mBEEF run on AgGa2LiS4 (I-42m) finished: volume = 21 Å³ per atom
DFT (r2SCAN) run on CaInNi2Zn2 (P-3m1) finished: volume = 17 Å³ per atom
hybrid DFT (HSE06) run on CuSScTe (C2/m) finished: volume = 22 Å³ per atom
vdW-DF2 run on Mo8NbTaW2 (P-1) finished: mean density of states in a window of roughly ±0.4 eV centred on E_F = 0.569 states/eV per atom, mixing enthalpy with respect to C2/m NbWMo4 and C2/m TaWMo4 = 0.028 meV atom⁻¹